Calculated properties

ωB97X-D3(BJ) predicts that an intermediate along the protonolysis pathway RhF6(g) + CH3SH(g) → Rh(CH3S)F5(g) + HF(g) (quartet, reactive bonds: old Rh-F and new H-F only) has an entropy minus the summed entropies of the isolated reactants, all at 1 bar and 298 K of -118.5 J/(mol K), a length of the additional F-H bond between the two reactants of 1.43 angstrom, a MBO of the extra F–H bond between the two reactants of 0.22, a F–S bond length for the shorter additional bond between the two reactants of 2.29 angstrom, a F-S Mayer bond index for the shorter of the additional bonds between the reactant fragments of 0.25 and a length of the longer additional bond between the reactants (F-S) of 2.42 angstrom.

ωB97X-D3(BJ) gives the reactant complex of the gas-phase insertion HfI4 + SiF2 → Hf(SiF2I)I3 (singlet) an entropy minus the summed entropies of the isolated reactants, all at 1 bar and 298 K of -144.4 J/(mol K), a length of the additional Hf-F bond between the two reactants of 2.22 angstrom, a MBO of the extra Hf–F bond between the two reactants of 0.32 and a net charge of the first reactant fragment from Hirshfeld population analysis of 0.05 e.

ωB97X-D3(BJ) predicts that an intermediate of the gas-phase ligand exchange MoCp2Cl2 + SiH3N(CH3)2 → Mo(N(CH3)2)Cp2Cl + SiH3Cl (singlet PES, new Mo–N bond alongside the initial Si–N bond, without any other reacting bonds) has an entropy minus the summed entropies of the isolated reactants, all at 1 bar and 298 K of -227.5 J/(mol K) and a net charge of the first reactant fragment from Hirshfeld population analysis of -0.10 e.

ωB97X-D3(BJ) predicts that the reactant complex of the gas-phase abstraction Ti(N(CH3)2)2Cl2 + CH3 → Ti(N(CH3)2)2Cl + CH3Cl (doublet) has an entropy minus the summed entropies of the isolated reactants, all at 1 bar and 298 K of -120.9 J/(mol K), a length of the additional Ti-C bond between the two reactants of 3.03 angstrom, a MBO of the extra Ti–C bond between the two reactants of 0.18, a net charge of the first reactant fragment from Hirshfeld population analysis of -0.05 e and a total spin population on the atoms of the first reactant of 0.12.

ωB97X-D3(BJ) gives the entrance complex for the W(CH2)(CH3)5 + H2 abstraction channel of the gas-phase H + W(CH3)6 reaction (doublet state) an entropy minus the summed entropies of the isolated reactants, all at 1 bar and 298 K of -67.3 J/(mol K), a net charge of the first reactant fragment from Hirshfeld population analysis of -0.01 e and a total spin population on the atoms of the first reactant of 0.02.

ωB97X-D3(BJ) predicts that the pre-reaction complex of the gas-phase ligand exchange RhH2Cl + BH3 → RhH3 + BH2Cl (in the singlet electronic state) has an entropy minus the summed entropies of the isolated reactants, all at 1 bar and 298 K of -140.1 J/(mol K), a length of the additional Rh-B bond between the two reactants of 2.04 angstrom, a MBO of the extra Rh–B bond between the two reactants of 0.68, a length of the additional H-B bond between the two reactants of 1.64 angstrom, a MBO of the extra H–B bond between the two reactants of 0.27 and a net charge of the first reactant fragment from Hirshfeld population analysis of 0.10 e.

ωB97X-D3(BJ) predicts that the product complex for the gas-phase ligand-exchange reaction TaH3F2 + SiH4 → TaH4F + SiH3F (in the singlet electronic state) has an entropy minus the summed entropies of the isolated reactants, all at 1 bar and 298 K of -136.9 J/(mol K), a length of the additional Ta-Si bond between the two reactants of 2.64 angstrom, a MBO of the extra Ta–Si bond between the two reactants of 0.53, a length of the additional Ta-H bond between the two reactants of 1.89 angstrom, a MBO of the extra Ta–H bond between the two reactants of 0.42 and a net charge of the first reactant fragment from Hirshfeld population analysis of -0.18 e.

ωB97X-D3(BJ) gives the product complex of the gas-phase protolysis Rh(CH2CHCHCH2)Cp + CH3OH → Rh(CH2CHCHCH2)(CH3O) + CpH (singlet) an entropy minus the summed entropies of the isolated reactants, all at 1 bar and 298 K of -162.6 J/(mol K) and a net charge of the first reactant fragment from Hirshfeld population analysis of 0.27 e.

ωB97X-D3(BJ) predicts that the reactant complex of the gas-phase protolysis GaF3 + PH3 → Ga(PH2)F2 + HF (singlet) has an entropy minus the summed entropies of the isolated reactants, all at 1 bar and 298 K of -132.7 J/(mol K) and a net charge of the first reactant fragment from Hirshfeld population analysis of -0.39 e.

ωB97X-D3(BJ) gives the product complex of the gas-phase reaction Mo(N(CH3)2)4 + SiH(NH2)3 → MoH(N(CH3)2)3 + Si(NH2)3(N(CH3)2) (singlet; second reactant: a molecular model of a hydride on nitride; surface modeled: silicon nitride) an entropy minus the summed entropies of the isolated reactants, all at 1 bar and 298 K of -186.2 J/(mol K), a length of the additional Mo-N bond between the two reactants of 2.41 angstrom, a MBO of the extra Mo–N bond between the two reactants of 0.27 and a net charge of the first reactant fragment from Hirshfeld population analysis of -0.04 e.

ωB97X-D3(BJ) predicts that the reactant complex of the gas-phase oxygen transfer Rh(MeCp) + N2O → RhO(MeCp) + N2 (triplet) has an entropy minus the summed entropies of the isolated reactants, all at 1 bar and 298 K of -134.0 J/(mol K), a length of the additional Rh-N bond between the two reactants of 2.05 angstrom, a MBO of the extra Rh–N bond between the two reactants of 0.26, a net charge of the first reactant fragment from Hirshfeld population analysis of -0.02 e and a total spin population on the atoms of the first reactant of 1.88.

ωB97X-D3(BJ) gives the reactant complex of the gas-phase protolysis MoO2(acac)2 + CH3CH(CH3)OH → MoO2(CH3CH(CH3)O)(acac) + Hacac (singlet; Hacac: acetylacetone (enol), acac: acetylacetonate) an entropy minus the summed entropies of the isolated reactants, all at 1 bar and 298 K of -175.7 J/(mol K) and a net charge of the first reactant fragment from Hirshfeld population analysis of 0.07 e.

ωB97X-D3(BJ) predicts that the precursor complex for the gas-phase Ta(CH3)3Cl2 + SiF2 → Ta(SiF2CH3)(CH3)2Cl2 insertion (in the singlet electronic state) has an entropy minus the summed entropies of the isolated reactants, all at 1 bar and 298 K of -151.1 J/(mol K), a length of the additional Cl-Si bond between the two reactants of 2.78 angstrom, a MBO of the extra Cl–Si bond between the two reactants of 0.23 and a net charge of the first reactant fragment from Hirshfeld population analysis of 0.09 e.

ωB97X-D3(BJ) predicts that the reactant complex of the gas-phase abstraction Cu(P(CH3)3)(acac) + NH2 → Cu(CH3C(O)CHC(CH2)O)(P(CH3)3) + NH3 (doublet; acac: acetylacetonate) has an entropy minus the summed entropies of the isolated reactants, all at 1 bar and 298 K of -154.4 J/(mol K), a length of the additional Cu-N bond between the two reactants of 1.89 angstrom, a MBO of the extra Cu–N bond between the two reactants of 0.87, a net charge of the first reactant fragment from Hirshfeld population analysis of 0.35 e and a total spin population on the atoms of the first reactant of 0.78.

ωB97X-D3(BJ) predicts that the product complex for the gas-phase ligand-exchange reaction Ru(CH3)F4 + Al(CH3)3 → Ru(CH3)2F3 + Al(CH3)2F (2S + 1 = 4) has an entropy minus the summed entropies of the isolated reactants, all at 1 bar and 298 K of -154.2 J/(mol K), a length of the additional F-Al bond between the two reactants of 1.68 angstrom, a MBO of the extra F–Al bond between the two reactants of 0.93, a net charge of the first reactant fragment from Hirshfeld population analysis of -0.57 e and a total spin population on the atoms of the first reactant of 2.03.

ωB97X-D3(BJ) gives the pre-reactive complex for the protonolysis reaction Ta(CH3)(OH)2Cl2 + H2O → Ta(OH)3Cl2 + CH4 in the gas phase (in the singlet electronic state) an entropy minus the summed entropies of the isolated reactants, all at 1 bar and 298 K of -136.5 J/(mol K) and a net charge of the first reactant fragment from Hirshfeld population analysis of -0.20 e.

ωB97X-D3(BJ) predicts that a gas-phase OsO4 + BCl3 → OsO3(BCl2O)Cl addition intermediate (in the singlet state, with the new bonds and those yet to be cleaved) has an entropy minus the summed entropies of the isolated reactants, all at 1 bar and 298 K of -147.0 J/(mol K) and a net charge of the first reactant fragment from Hirshfeld population analysis of 0.24 e.

ωB97X-D3(BJ) gives the precursor complex for the gas-phase SnCl2 + GeH2 → Sn(GeH2Cl)Cl insertion (in the singlet electronic state) an entropy minus the summed entropies of the isolated reactants, all at 1 bar and 298 K of -151.0 J/(mol K), a length of the additional Sn-H bond between the two reactants of 2.01 angstrom, a MBO of the extra Sn–H bond between the two reactants of 0.39 and a net charge of the first reactant fragment from Hirshfeld population analysis of 0.02 e.

ωB97X-D3(BJ) predicts that the reactant complex of the gas-phase ligand exchange SiH(N(CH3)2)3 + Zn(C2H5)2 → Si(CH2CH3)(N(CH3)2)3 + ZnH(C2H5) (in the singlet electronic state) has an entropy minus the summed entropies of the isolated reactants, all at 1 bar and 298 K of -197.7 J/(mol K), a length of the additional N-Zn bond between the two reactants of 2.40 angstrom, a MBO of the extra N–Zn bond between the two reactants of 0.14 and a net charge of the first reactant fragment from Hirshfeld population analysis of 0.15 e.

ωB97X-D3(BJ) predicts that the reactant complex of the gas-phase ligand exchange SiH(CH3)2(N(CH3)2) + Al(CH3)3 → Si(CH3)3(N(CH3)2) + AlH(CH3)2 (in the singlet electronic state) has an entropy minus the summed entropies of the isolated reactants, all at 1 bar and 298 K of -209.6 J/(mol K), a length of the additional N-Al bond between the two reactants of 2.08 angstrom, a MBO of the extra N–Al bond between the two reactants of 0.42 and a net charge of the first reactant fragment from Hirshfeld population analysis of 0.33 e.

ωB97X-D3(BJ) gives the reactant complex of the gas-phase abstraction Cu(dmap)2 + OH → Cu(CH3N(CH3)CHCH(CH3)O)(dmap) + H2O (singlet; dmap: 1-dimethylamino-2-propoxide) an entropy minus the summed entropies of the isolated reactants, all at 1 bar and 298 K of -164.4 J/(mol K), a length of the additional Cu-O bond between the two reactants of 1.80 angstrom, a MBO of the extra Cu–O bond between the two reactants of 1.04 and a net charge of the first reactant fragment from Hirshfeld population analysis of 0.28 e.

ωB97X-D3(BJ) predicts that the product complex for the gas-phase ligand-exchange reaction ReCl5 + Al(CH3)3 → Re(CH3)Cl4 + Al(CH3)2Cl (triplet state) has an entropy minus the summed entropies of the isolated reactants, all at 1 bar and 298 K of -177.9 J/(mol K), a length of the additional Cl-Al bond between the two reactants of 2.32 angstrom, a MBO of the extra Cl–Al bond between the two reactants of 0.59, a net charge of the first reactant fragment from Hirshfeld population analysis of -0.03 e and a total spin population on the atoms of the first reactant of 2.00.

ωB97X-D3(BJ) predicts that the pre-reaction complex of the gas-phase ligand exchange TaHI4 + AlH3 → TaH2I3 + AlH2I (in the singlet electronic state) has an entropy minus the summed entropies of the isolated reactants, all at 1 bar and 298 K of -160.2 J/(mol K), a length of the additional Ta-Al bond between the two reactants of 2.84 angstrom, a MBO of the extra Ta–Al bond between the two reactants of 0.40, a length of the additional H-Al bond between the two reactants of 1.72 angstrom, a MBO of the extra H–Al bond between the two reactants of 0.40 and a net charge of the first reactant fragment from Hirshfeld population analysis of 0.05 e.

ωB97X-D3(BJ) predicts that the pre-reaction complex of the gas-phase ligand exchange MoH(O)2Cl + BH3 → MoH2(O)2 + BH2Cl (in the singlet electronic state) has an entropy minus the summed entropies of the isolated reactants, all at 1 bar and 298 K of -151.2 J/(mol K), a length of the additional Mo-B bond between the two reactants of 2.40 angstrom, a MBO of the extra Mo–B bond between the two reactants of 0.26, a length of the additional O-B bond between the two reactants of 1.43 angstrom, a MBO of the extra O–B bond between the two reactants of 0.95 and a net charge of the first reactant fragment from Hirshfeld population analysis of 0.07 e.

ωB97X-D3(BJ) gives the pre-reactive complex for the protonolysis reaction PtF5I + HI → PtF4I2 + HF in the gas phase (triplet state) an entropy minus the summed entropies of the isolated reactants, all at 1 bar and 298 K of -120.5 J/(mol K), a F–I bond length for the shorter additional bond between the two reactants of 2.40 angstrom, a F-I Mayer bond index for the shorter of the additional bonds between the reactant fragments of 0.33, a length of the longer additional bond between the reactants (F-I) of 2.57 angstrom, a bond order (Mayer) of the longer extra fluorine–iodine bond joining the two reactants of 0.16 and a net charge of the first reactant fragment from Hirshfeld population analysis of -0.49 e.

ωB97X-D3(BJ) predicts that the reactant complex of the gas-phase oxidative addition MoHCp(CO)2 + Si2H6 → MoH(SiH3)2Cp(CO)2 (singlet) has an entropy minus the summed entropies of the isolated reactants, all at 1 bar and 298 K of -169.7 J/(mol K), a length of the additional Mo-H bond between the two reactants of 1.72 angstrom, a MBO of the extra Mo–H bond between the two reactants of 0.53, a length of the additional C-H bond between the two reactants of 1.91 angstrom, a MBO of the extra C–H bond between the two reactants of 0.14 and a length of the additional H-Si bond between the two reactants of 1.91 angstrom.

ωB97X-D3(BJ) predicts that an intermediate along the protonolysis pathway IrF6(g) + PH3(g) → Ir(PH2)F5(g) + HF(g) (quartet, reactive bonds: old Ir-F and new H-F only) has an entropy minus the summed entropies of the isolated reactants, all at 1 bar and 298 K of -81.4 J/(mol K), a net charge of the first reactant fragment from Hirshfeld population analysis of -0.36 e and a total spin population on the atoms of the first reactant of 2.00.

ωB97X-D3(BJ) gives the product complex of the gas-phase ligand exchange Pt(CH3)2(cod) + AlH(CH3)2 → PtH(CH3)(cod) + Al(CH3)3 (singlet; cod: 1,5-cyclooctadiene) an entropy minus the summed entropies of the isolated reactants, all at 1 bar and 298 K of -173.5 J/(mol K), a length of the additional Pt-Al bond between the two reactants of 2.82 angstrom, a MBO of the extra Pt–Al bond between the two reactants of 0.20 and a net charge of the first reactant fragment from Hirshfeld population analysis of 0.15 e.

ωB97X-D3(BJ) gives the product complex of the gas-phase protolysis Ru(MeCp)2 + CH3OH → Ru(CH3O)(MeCp) + MeCpH (singlet; MeCpH: 1-methylcyclopentadiene) an entropy minus the summed entropies of the isolated reactants, all at 1 bar and 298 K of -169.5 J/(mol K) and a net charge of the first reactant fragment from Hirshfeld population analysis of 0.27 e.

ωB97X-D3(BJ) gives the reactant complex of the gas-phase abstraction Ru(CH2CHCHCH2)(PhEt) + O → Ru(cyclo[C(CHCH3)CHCHCHCHCH])(CH2CHCHCH2) + OH (triplet; PhEt: ethylbenzene) an entropy minus the summed entropies of the isolated reactants, all at 1 bar and 298 K of -94.6 J/(mol K), a length of the additional Ru-O bond between the two reactants of 1.72 angstrom, a MBO of the extra Ru–O bond between the two reactants of 1.63, a net charge of the first reactant fragment from Hirshfeld population analysis of 0.41 e and a total spin population on the atoms of the first reactant of 1.50.

ωB97X-D3(BJ) predicts that an intermediate of the gas-phase ligand exchange TaHBr4 + BH3 → TaH2Br3 + BH2Br (singlet, with both the old and the new bonds) has an entropy minus the summed entropies of the isolated reactants, all at 1 bar and 298 K of -153.7 J/(mol K), a length of the additional Ta-B bond between the two reactants of 2.34 angstrom, a MBO of the extra Ta–B bond between the two reactants of 0.39, a length of the additional Ta-H bond between the two reactants of 2.12 angstrom, a MBO of the extra Ta–H bond between the two reactants of 0.25 and a net charge of the first reactant fragment from Hirshfeld population analysis of 0.09 e.

ωB97X-D3(BJ) predicts that the precursor complex for the gas-phase Ti(CH3)Cl3 + SiCl2 → Ti(SiCl3)(CH3)Cl2 insertion (in the singlet electronic state) has an entropy minus the summed entropies of the isolated reactants, all at 1 bar and 298 K of -177.0 J/(mol K), a Ti–Cl bond length for the shorter additional bond between the two reactants of 2.59 angstrom, a Ti-Cl Mayer bond index for the shorter of the additional bonds between the reactant fragments of 0.44, a length of the longer additional bond between the reactants (Ti-Cl) of 2.60 angstrom, a bond order (Mayer) of the longer extra titanium–chlorine bond joining the two reactants of 0.44 and a net charge of the first reactant fragment from Hirshfeld population analysis of -0.07 e.